First-principles data

crystal, method, D(E) averaged from about 0.2 eV below to about 0.2 eV above EF [states/eV per atom]
TiSi2-type TiGe₂, r2SCAN+rVV10, 0.326